Calculated properties

BaMg3GeN4 (#2); DFT-HSE06; calculated least direct gap 3.71 eV; density 4.62 g/cm³; energy above competing phases -50 meV/atom
TbSeI (#59); DFT-HSE06 (remark: 4f levels left out); calculated least direct gap 2.95 eV; calculated band gap with spin-orbit coupling 2.74 eV